Simulation summary

Compound & Space group & Theory & Remark & Result \\
\hline
MgSn5Te6 & C2/m & r2SCAN shifted to the HSE06 gap + spin-orbit coupling & - & refractive index at 589 nm (along a) 4.00; refractive index at 589 nm (along b) 4.28; refractive index at 589 nm (perpendicular to the ab plane) 4.20 \\
SrCaMg2Cl8 & P2/m & r2SCAN+rVV10 & - & formation energy -2.49 eV/atom \\
Al5O6(BO3) & Cmc21 & r2SCAN shifted to the HSE06 gap & - & refractive index at 589 nm (along a) 1.59; refractive index at 589 nm (along b) 1.58; refractive index at 589 nm (along c) 1.59 \\
Sr$_{6}$As$_{2}$NS & P2$_{1}$/c, monoclinic & HSE06 & - & calculated band gap 0.00 eV \\
Cs$_{3}$TiTe$_{3}$ & C2/m, monoclinic & r²SCAN & With all its spins parallel, the crystal lies 26 meV per spin above this order in r2SCAN+rVV10, which is far less than in the model. So its spins don't follow the model, and none of these values can be relied on & Curie Weiss temperature -376 K \\
Pb6LaO7Br & Cmcm & r2SCAN+rVV10 & - & electron mass (along c) 0.34 m_e; electron mass (along a) 0.36 m_e; electron mass (along b) 0.49 m_e \\
V6CrGe & Amm2 & r²SCAN & - & mean Bader basin volume (V) 12.0 Å³; mean Bader basin volume (Cr) 14.1 Å³; mean Bader basin volume (Ge) 17.9 Å³ \\
K$_{2}$Mn$_{3}$V$_{2}$O$_{8}$(OH)$_{2}$ & C2/m, monoclinic & r2SCAN+U & - & elastic constant (C11) 101 GPa; elastic constant (C12) 34.6 GPa; elastic constant (C13) 43.7 GPa; elastic constant (C22) 123 GPa; elastic constant (C23) 47.2 GPa; elastic constant (C33) 134 GPa \\